Calculated properties

| Formula | System | Theory | Remark | Ta 4f7/2 binding energy (referenced to the Fermi level, calibrated to one measured line) [eV] |
|---|---|---|---|---|
| adsorbate-free cubic-phase TaN(100) with structural distortion | surface Ta atom (bonded to 5 N, and to O of the adsorbate; 0.6 Å below the adsorbate-free surface's top heavy atom; one of 4 alike) beside intact adsorbed dicobalt hexacarbonyl tert-butylacetylene, at a coverage of 0.65/nm² | RPBE ΔSCF on r2SCAN+rVV10 geometries | its lab check passed, but had no case like this; the thin slab distorts; the surface is metastable, as it has a lower form; a lower magnetic state wasn't used; partly dissociated, with a bond stretched by over 18%; the slab is probably too thin, so it may be 0.4 eV off; its calibration, in a metal, may not carry over | 23.91 |